First-principles data

| Crystal | Symmetry | Method | Energy of mixing from V2Pd and V2Ni in the Fmmm structure [meV/atom] |
|---|---|---|---|
| monoclinic V4NiPd | P2/m, #10 | RPA@r2SCAN | 1.958 |